Simulation summary

## intermetallic BaLa$_{2}$Ir in R$\bar{3}$m, #166
TM results
volume per atom: 39.3 Å³/atom

## As3 Bi1 Ga4 in P$\bar{4}$3m, #215
r²SCAN results
volume per atom: 24.9 Å³/atom